Computed values

- P1 Sb1 Sr3 in Pnma: r²SCAN+rVV10 (remark: without LO-TO splitting) highest phonon wavenumber at q = 0 (without LO–TO splitting) 272 cm-1
- Cs1 In1 Mo2 O8 in P-3m1: r2SCAN meta-GGA (remark: has imaginary modes; without LO-TO splitting) highest phonon wavenumber at q = 0 (without LO–TO splitting) 984 cm-1
- F11 Mn1 Na1 Zr2 in C2/m: r²SCAN+U (remark: has imaginary modes; without LO-TO splitting) highest phonon wavenumber at q = 0 (without LO–TO splitting) 620 cm-1
- BaGeB2Se6 in P1: r2SCAN meta-GGA (remark: without LO-TO splitting) highest phonon wavenumber at q = 0 (without LO–TO splitting) 622 cm-1
- TiAl3-type VPd3: r2SCAN meta-GGA (remark: without LO-TO splitting) highest phonon wavenumber at q = 0 (without LO–TO splitting) 214 cm-1
- Er1 F1 O3 Se1 in P21/c: r2SCAN meta-GGA (remark: without LO-TO splitting) highest phonon wavenumber at q = 0 (without LO–TO splitting) 842 cm-1
- NbCl4 in C2/m: r²SCAN+rVV10 (remark: without LO-TO splitting) highest phonon wavenumber at q = 0 (without LO–TO splitting) 392 cm-1
- Ba2CaGa2P4 in C2/m: r²SCAN+rVV10 (remark: without LO-TO splitting) highest phonon wavenumber at q = 0 (without LO–TO splitting) 355 cm-1
- Bi1 Ca2 Hf1 O6 in R3: r2SCAN meta-GGA (remark: without LO-TO splitting) highest phonon wavenumber at q = 0 (without LO–TO splitting) 669 cm-1
- BaSrMgAs2 in Cmc21: r²SCAN+rVV10 (remark: without LO-TO splitting) highest phonon wavenumber at q = 0 (without LO–TO splitting) 264 cm-1
- Al1 Nb3 O24 P6 in R3: r2SCAN meta-GGA (remark: without LO-TO splitting) highest phonon wavenumber at q = 0 (without LO–TO splitting) 1325 cm-1
- Sr2MnSi2O7 in P-421m: r²SCAN+U (remark: without LO-TO splitting) highest phonon wavenumber at q = 0 (without LO–TO splitting) 1013 cm-1